First-principles data

With WC, we obtain for trigonal WMoSi2C4 (space group P3m1) (P3m1 order with 40% unlike pairs) (remark: doubtful: it includes the strain energy of another functional's geometry) an energy relative to the P3m1 ordering with 20% unlike pairs of 98.91 meV/atom.
Calculations on trigonal ScGaAl2N4 (space group P3m1) (P3m1 order with 30% unlike pairs) with AM05 yield an energy relative to the P3m1 ordering with 20% unlike pairs of 4.654 meV/atom.
With RPBE, we obtain for trigonal MgCdZn2O4 (space group P3m1) (P3m1 order with 10% unlike pairs) (remark: doubtful: it includes the strain energy of another functional's geometry) an energy relative to the P3m1 ordering with 20% unlike pairs of -0.079 meV/atom.
Calculations on trigonal MgHgZn2S4 (space group P3m1) (P3m1 order with 10% unlike pairs) with SevenNet-l3i5 (machine-learned potential) yield an energy relative to the P3m1 ordering with 20% unlike pairs of -4.734 meV/atom.
Calculations on trigonal CdHgZn2S4 (space group P3m1) (P3m1 order with 30% unlike pairs) with PBE (remark: doubtful: it includes the strain energy of another functional's geometry) yield an energy relative to the P3m1 ordering with 20% unlike pairs of 0.949 meV/atom.
With rev-vdW-DF2, we obtain for trigonal Ge2BiAsTe5 (space group P3m1) (P3m1 order with 40% unlike pairs) an energy relative to the P3m1 ordering with 20% unlike pairs of 4.441 meV/atom.
Calculations on trigonal Mg2CdZnO4 (space group P3m1) (P3m1 order with 40% unlike pairs) with r2SCAN yield an energy relative to the P3m1 ordering with 20% unlike pairs of 0.233 meV/atom.
Calculations on trigonal SnGe5Si2 (space group P3m1) (P3m1 order with 10% unlike pairs) with r2SCAN yield an energy relative to the P3m1 ordering with 20% unlike pairs of 0.107 meV/atom.